Compound & Symmetry & Theory & Calculated density [g/cm3] & Decomposition energy (negative if stable) [meV/atom] & Atomization energy per atom [eV/atom] \\
\hline
LiAsF6 & R-3 & r2SCAN+rVV10 & 3.70 & -141 & 3.88 \\
Cs2CaF4 & I4/mmm & PBE & 4.04 & -6 & 4.37 \\